Q: What does r2SCAN+rVV10 give for ScCe₃Tl₃S₈ [R3̄m]?
A: The formation energy from the elements is -1.70 eV atom⁻¹.

Q: What does DFT-r2SCAN give for BaC₂O₄ [P1̄]?
A: The hole effective mass at 26° from [101̄] is 1.4 m_e, the hole effective mass at 19° from the normal to the ac plane is 3.1 m_e and the hole effective mass at 15° from [111] is 7.6 m_e.

Task: estimate the DFT-r2SCAN result for Ga₅Rb₈H₁₅ [Fd3̄].
Answer: conduction-band effective mass 1.90 m_e

Q: What does DFT-r2SCAN give for YRhAl11 [C2/m]?
A: The volume is 16.7 Å³/atom.

Q: What does DFT-r2SCAN give for Rb3AgCd2F9 [P-3m1]?
A: The avg. Bader vol. (Rb) is 25.5 Å^3, the avg. Bader vol. (Ag) is 14.6 Å^3, the avg. Bader vol. (Cd) is 13.6 Å^3 and the avg. Bader vol. (F) is 15.3 Å^3.

Q: What does DFT-r2SCAN give for Mg₆ScY [P4/mmm]?
A: The DOS at the Fermi level is 0.49 per eV per atom.

Task: estimate the r2SCAN+rVV10 result for Co₃Rb₂Se₄ [Fmmm].
Answer: volume 23.7 Å³/atom

Q: What does DFT-r2SCAN give for CuGe [P6₃/mmc]?
A: The C11 is 146 GPa, the C12 is 114 GPa, the C13 is 62.5 GPa, the C33 is 201 GPa and the C44 is 56.4 GPa.

Task: estimate the r2SCAN+rVV10 result for In₃Y₂LaTe₆ [C2/m].
Answer: calculated lowest direct energy gap with spin–orbit effects 0.78 eV

Q: What does DFT-r2SCAN give for Al₁₁RuLa [C2/m]?
A: The hyperbolic bandwidth is 0.00 eV and the average interband ε₂ between 800 and 2500 nm is 70.

Q: What does r2SCAN+rVV10 give for CsRbTlBr3 [P21/m]?
A: The 6p-projected electron count per Tl site in the occupied bands is 0.8, the 4p-projected electron count per Br site in the occupied bands is 5.6 and the Br 4p-band center vs. VBM (occupied states) is -1.17 eV.

Task: estimate the r2SCAN+U result for Mg(VO)2(PO4)2 [C2/m].
Answer: volume 12.2 Å³/atom